MgZn₃O₄ (Pm), N_O defect (site 4 of 8), 6.25% N by HSEsol => calculated gap between filled and empty levels 0.000 eV
In₂Al₂AsSb₃ (Pm), Te_As defect (site 1 of 2), 1 in 4 by DFT-LDA => calculated gap between filled and empty levels 0.000 eV
GaAlAsSb (Pmm2), neutral Al vacancy, 32-atom cell by PBE+D3(BJ) => calculated gap between filled and empty levels 0.000 eV
TlGaSeTe (R3m), Br substituting for Te, 1 in 7 by r2SCAN+rVV10 => calculated gap between filled and empty levels 0.000 eV
AlBNP (P6̄m2) by DFT-LDA => calculated gap between filled and empty levels 0.073 eV
WMoSSe3 (P3m1), Ga substituting for W (next to 3 S and 3 Se), 1 in 6 by PBE+D3(BJ) => calculated gap between filled and empty levels 0.000 eV
HfSn₃O₈ (Pmmm), Va_Sn (q = 0) defect (site 1 of 3), 24-atom cell by hybrid DFT (HSE06) => calculated gap between filled and empty levels 0.786 eV, net spin moment of the cell 4 μB, largest spin moment on one atom 0.592 μB
GeSi11 (P3m1), P substituting for Si (site 3 of 11), 1 in 44 by DFT-LDA => calculated gap between filled and empty levels 0.000 eV
Pb₂Sn₄S₃Se₃ (Pm), Va_Pb (q = 0) defect (next to 5 S and 1 Se), 24-atom cell by DFT (PBEsol) => calculated gap between filled and empty levels 0.000 eV
Sb4Se3Te3 (P-1), Bi substituting for Se (6-fold site), 1 in 9 by PBE+D3(BJ) => calculated gap between filled and empty levels 0.000 eV
1T-tin(IV) selenide, Ge_Sn defect, 1 in 9 by PBE+D3(BJ) => calculated gap between filled and empty levels 0.104 eV
HfZrSe4 (P-3m1), neutral Se vacancy (next to 3 Hf), 24-atom cell by PBE+D3(BJ) (remark: doubtful: the moment doesn't fit the electron count, so bands are partly filled on this k-mesh) => calculated gap between filled and empty levels 0.000 eV
AuAgTe₄ (P2/c), Agᵢ (q = 0) defect, 24-atom cell by RPBE => calculated gap between filled and empty levels 0.000 eV
marcasite-type ruthenium diantimonide, Sn_Sb defect, 1 in 16 by DFT (PBE) => calculated gap between filled and empty levels 0.000 eV
BaAg2SnSe4 (I222) by DFT (PBE) => calculated gap between filled and empty levels 0.191 eV
Sn₂PtS₄Se₂, P_Se defect in a sheet, 1 in 6 by hybrid DFT (HSE06) => calculated gap between filled and empty levels 1.108 eV, net spin moment of the cell 1 μB, largest spin moment on one atom 0.280 μB
Sb₂SeTe₂ (Cm), Si_Sb defect (site 2 of 4), 12.5% Si by r2SCAN+rVV10 => calculated gap between filled and empty levels 0.000 eV
Cu₂InGaSe₄ (I4̄), Cd_Ga defect, 1 in 4 by PW91 => calculated gap between filled and empty levels 0.000 eV
BeZnO₂ (P3m1), In_Zn defect (site 2 of 3), 16.7% In by DFT (r2SCAN) => calculated gap between filled and empty levels 0.000 eV
Hf3SSe5 (P3m1), As substituting for Se (site 4 of 5), 20% As by DFT (PBEsol) => calculated gap between filled and empty levels 0.000 eV
Ga₂PSb (R3m), Si_Ga defect (next to 1 P and 3 Sb), 1 in 16 by DFT (PBE) => calculated gap between filled and empty levels 0.000 eV
WMoS₂Se₂ (P3m1), Va_Se (q = 0) defect (site 3 of 4), 36-atom cell by PBE+D3(BJ) => calculated gap between filled and empty levels 0.019 eV
In4AlAs5 (R3m), Cd substituting for In (site 2 of 4), 25% Cd by DFT (PBE) => calculated gap between filled and empty levels 0.000 eV
NaLaTi₂O₆ (sodium lanthanum titanate) (I4̄2m), Ca_Na defect, 1 in 4 by PBE0 => calculated gap between filled and empty levels 0.000 eV
Sn₃Si₂ (Cm) by DFT (PBEsol) => calculated gap between filled and empty levels 0.071 eV
AlB₂P₃ (P3m1), Ge_B defect (site 1 of 2), 1 in 8 by DFT (PBE) => calculated gap between filled and empty levels 0.000 eV
CsRbTeBr₆ (F4̄3m), Va_Te (q = 0) defect, 36-atom cell by PBE0@PBE => calculated gap between filled and empty levels 2.428 eV, net spin moment of the cell 2 μB, largest spin moment on one atom 0.508 μB
In2NP (P3m1), C substituting for N, 1 in 9 by DFT (PBE) => calculated gap between filled and empty levels 0.000 eV
SnMoS₄ (P6̄m2), In_Sn defect, 11.1% In by PBE+D3(BJ) => calculated gap between filled and empty levels 0.000 eV
In₃Ga₂P₂As₃ (R3m), Va_Ga (q = 0) defect (next to 1 As and 3 P), 30-atom cell by DFT (r2SCAN) => calculated gap between filled and empty levels 0.000 eV
gray selenium (Se), Br_Se defect, 1 in 27 by DFT (PBE) => calculated gap between filled and empty levels 0.000 eV
Mo2STe3 (P3m1), neutral Te vacancy (site 2 of 3), 24-atom cell by rev-vdW-DF2 => calculated gap between filled and empty levels 0.163 eV